Simulation summary

With transition-state theory on r2SCAN+rVV10, we obtain for the etch step (*O)2SiF2 + HCl(g) → (*O)SiClF2 + *OH (HCl breaking the Si-O back bond; once the site has reacted with 1 HF) on SiO2 (amorphous, F coverage 4.1 nm⁻²) (at the Si atom initially bonded to two F (1.56, 1.57 Å) and two O (1.60, 1.60 Å), 1.60 Å bond cleaved, 1.45 nm² surface cell) (remark: this method missed its lab check on barriers; one patch of a glass that a learned potential made; one site of one small amorphous model; the surface is metastable, as it has a lower form) a log10 of the rate of crossing the barrier in s⁻¹ (from the gas at 1 Torr, per free site, 25 °C) of -16.1, a log10 of the rate of crossing the barrier in s⁻¹ (from the gas at 1 Torr, per free site, 250 °C) of -8.3, a log10 of the rate of crossing the barrier in s⁻¹ (from the gas at 1 Torr, per free site, 600 °C) of -4.1, a log10 of the rate constant of crossing the barrier in s⁻¹ (from the adsorbed state, 25 °C) of -10.9 and a log10 of the rate constant of crossing the barrier in s⁻¹ (from the adsorbed state, 250 °C) of -1.6.
With PBEsol, we obtain for Ru interface diffusion at the Cu(111) ∥ TaN(0001) CSL interface (WC-type TaN, Ta termination) (commensurate 4:3 interface supercell, rotated 30°, TaN strained -0.6%/-0.6%) (remark: the same calculation in r2SCAN missed its lab check; an idealized interface; may depend on the cell's width) a segregation energy from its most stable site in bulk Cu (negative if bound) of -1.02 eV.
With LAK on r2SCAN geometries, we obtain for an O atom (bonded to 1 In, 1 Ga and 1 Zn; 3.37 Å from the defect) at an O vacancy (charge 0; the missing O was bonded to 1 In, 1 Ga and 1 Zn; nearest metals Zn at 2.1 Å, In at 2.3 Å, Ga at 2.5 Å, Ga at 2.6 Å and Zn at 3.2 Å) in amorphous In-Ga-Zn oxide (In:Ga:Zn = 3:2:1) (remark: such values missed their lab check; a learned potential made the glass) a quadrupole coupling C_Q of ¹⁷O of 4.63 MHz.
With r2SCAN+rVV10, we obtain for the reaction Sr-O + HCl → Sr-Cl + H-O of one molecule with one Sr-O bond in SrTiO3 (amorphous) (at one 2.66 Å bond picked for a low transition state, with the attacked Sr bonded to 7 O, and the leaving O to 1 Ti and 3 Sr at angles of 81°, 107° and 136° to the bond, in the product) (remark: a learned potential made the glass; other bonds change too; the molecule falls apart with no barrier) a Bader charge of the attacked Sr of 1.60 e, a Bader charge of the leaving O of -1.32 e, a Bader charge of the molecule's Cl of -0.81 e and a Bader charge of the transferred H of 0.63 e.